Simulation summary

| crystal | case | method | remark | total spin moment in charge state -1 [μ_B] | distance from the F atom to its nearest bonded neighbor, Hf, in the -1 charge state [Å] | partial charge of the fluorine atom from intrinsic atomic orbitals, charge state -1 [e] |
|---|---|---|---|---|---|---|
| (V_O + F) near the interface of amorphous SiO₂ with overlying monoclinic HfO₂(001) | interface 1, 5.9 Å deep in the monoclinic HfO₂ | HSE06 | one site in one model | 0.00 | 2.188 | -0.48 |